a Ge dangling bond (backed by two Si and one Ge) with added F near the interface of SiO2 on relaxed Si0.5Ge0.5(001), 0.9 Å into the Si0.5Ge0.5 from interface 1 / r2SCAN (remark: one site in one model; one charge is only metastable; a lower structure may be missing; the passivant doesn't stay bonded at the defect; the defect moves or rebonds away from this site; the same calculation in HSE06 missed its lab check) / ε(0/-1) − E_VBM, Si0.5Ge0.5 1.21 eV / ε(0/-2) − E_VBM, Si0.5Ge0.5 1.06 eV / ε(-1/-2) − E_VBM, Si0.5Ge0.5 0.90 eV